Simulation summary

compound	symmetry	case	method	remark	peak directionally averaged thermoelectric power factor for electrons, predicted by a model fit to full matrix elements [μW/(cm K²)]
GeBr₂Cl₂	#216	carriers: electrons	a model fitted to full electron-phonon transport (PBEsol, on bands fitted to HSE06's)	-	2.3
BeZnS₂	#122	carriers: both	a model fitted to full electron-phonon transport (PBEsol, on bands fitted to HSE06's)	-	6.4
NdCsO₂	#194	carriers: electrons	a model fitted to full electron-phonon transport (PBEsol, on bands fitted to HSE06's)	-	5.6
WTeSe	#160	carriers: electrons	a model fitted to full electron-phonon transport (PBEsol, on bands fitted to HSE06's, with spin-orbit coupling)	not converged	58
YTlSe₂	#166	carriers: electrons	a model fitted to full electron-phonon transport (PBEsol, on bands fitted to HSE06's, with spin-orbit coupling)	-	9.3
BeHgTe₂	#122	carriers: electrons	a model fitted to full electron-phonon transport (PBEsol, on bands fitted to HSE06's, with spin-orbit coupling)	-	11
TlTbTe2	R-3m	-	a model fitted to full electron-phonon transport (PBEsol, on bands fitted to HSE06's)	-	21
ErTlSe₂	#166	-	a model fitted to full electron-phonon transport (PBEsol, on bands fitted to HSE06's)	-	10
delafossite LaCuO2	R-3m	-	a model fitted to full electron-phonon transport (PBEsol, on bands fitted to HSE06's)	-	6.8
AlZn₂CuSe₄	#121	carriers: electrons	a model fitted to full electron-phonon transport (PBEsol, on bands fitted to HSE06's)	-	6.7
Rb2O2	Immm	carriers: electrons	a model fitted to full electron-phonon transport (PBEsol, on bands fitted to HSE06's)	-	2.3